Calculated properties

## SrAuGa3 (Cmcm)
DFT-r2SCAN results
shear modulus: 30.7 GPa
Young's modulus: 80.1 GPa
Poisson ratio: 0.31
density: 7.79 g/cm³
hydrostatic bulk modulus: 68.3 GPa
universal anisotropy index: 0.61

## Ni5GaP (P4/mmm)
DFT-r2SCAN results
shear modulus: 99.4 GPa
Young's modulus: 257 GPa
Poisson ratio: 0.29
density: 8.31 g/cm³
hydrostatic bulk modulus: 207 GPa
universal anisotropy index: 0.16

## AgInTiS<sub>3</sub> (Cmcm)
DFT-r2SCAN results
shear modulus: 26.0 GPa
Young's modulus: 67.8 GPa
Poisson ratio: 0.30
density: 4.70 g/cm³
hydrostatic bulk modulus: 54.2 GPa
universal anisotropy index: 0.94

## Hf<sub>4</sub>GaSnN<sub>2</sub> (P-6m2)
DFT-r2SCAN results
shear modulus: 97.3 GPa
Young's modulus: 244 GPa
Poisson ratio: 0.26
density: 12.1 g/cm³
hydrostatic bulk modulus: 166 GPa
universal anisotropy index: 0.12